First-principles data

Compound; Space group; System; Functional; Average κL (r2SCAN, 300 K) [W/(m K)]; Minimum principal component of κph(300 K) from the BTE at the r²SCAN level [W/(m K)]; Lattice thermal conductivity anisotropy ratio κ_max/κ_min at room temperature (BTE, r2SCAN); Mean relative phonon linewidth at room temperature (BTE, r2SCAN) [%]; Wigner coherence term as a fraction of the total lattice thermal conductivity at room temperature (r2SCAN, Boltzmann transport) [%]
ZnGeN2; P-4m2, No. 115; temperature: 300; Boltzmann equation in r²SCAN; 73.3; 63.50; 1.23; 0.42; 0.34